Simulation summary

HSE06 gives the (11-20) surface of CaPtGa (P-6m2) (6.4 Å film) a density of electronic states g(E) within roughly 0.2 eV on either side of the Fermi level of 0.470 states/eV per atom. r2SCAN gives the (3 1 1) surface plane of face-centered cubic Ag (7.3 Å thick film) a density of electronic states g(E) within roughly 0.2 eV on either side of the Fermi level of 0.254 states/eV per atom. HSE12s predicts that the (10-10) surface of NiZn2Al6 (P-62m) (11.9 Å film) has a density of electronic states g(E) within roughly 0.2 eV on either side of the Fermi level of 0.280 states/eV per atom. HISS predicts that the (110) surface of LaCuIn2 (Cmcm) (8.3 Å film) has a density of electronic states g(E) within roughly 0.2 eV on either side of the Fermi level of 0.598 states/eV per atom.